Computed values

crystal  symmetry  functional  remark  formation enthalpy [eV/atom]
CdPd2Ce2  P4/mbm, #127  PBEsol  -  -0.58
ZnRhSc2  P4/mmm, #123  r2SCAN  -  -0.74
Rh5V  Cmmm, #65  SevenNet-l3i5 (machine-learned potential)  -  -0.22
Ni2HfAs2  P-3m1, #164  PBEsol  -  -0.60
Sc7ZrSi  Fmm2, #42  HSE06  -  -0.10
Al2In3P3Sb2  Cm, #8  PBEsol+D3(BJ)  doubtful: it includes the strain energy of another functional's geometry  -0.13
Au5Ga2Ge2  C2/m  BEEF-vdW  doubtful: it includes the strain energy of another functional's geometry  0.02
WCr3B4  Pc, #7  r2SCAN  -  -0.37